1. orthorhombic Mg3PN (Pnma): DFT-HSE06 theoretical minimum direct band gap 2.37 eV
2. cubic Ba6IrO8 (Fm-3m): DFT-HSE06 theoretical minimum direct band gap 1.68 eV
3. monoclinic Cs2ZnGeS4 (C2): DFT-HSE06 theoretical minimum direct band gap 4.05 eV, theoretical SOC-corrected band gap 3.99 eV
4. orthorhombic Ca2ZnO3 (Immm): DFT-HSE06 theoretical minimum direct band gap 2.68 eV